DFT results

(101)-oriented alpha-cristobalite SiO₂ with 4.9 Q3 Si-OH surface sites per nm², band of the bend of OH bonded to Si (mixed with the Si-O stretch of OH bonded to Si; motion of the slab's own bonds; 2 modes per cell) at the reacting site before the step O-H* + SiMe3(OEt) → O-SiMe2(OEt)* + CH4, supercell cross-section 1.6 nm² by rev-vdW-DF2 (remark: such values missed their lab check in r2SCAN+rVV10) -> harmonic wavenumber (intensity-weighted mean) 977 cm-1